compound, system, functional, remark, ground-state Bader charge of Ru [e], Bader charge of Ru with the core hole (hole charge included) [e]
"Ru(0001)-p(2×2)-O (θ = 1/4, hcp sites)", "surface Ru atom (bonded to H and 9 Ru; 1.2 Å below the adsorbate-free surface's top heavy atom) beside reacted AlH3(NMe3) (split into C3H11AlN (on O and Ru) and H (on Ru)), coverage 0.99 per nm²", r2SCAN on r2SCAN+rVV10 geometries, other products may be lower, 0.04, -0.26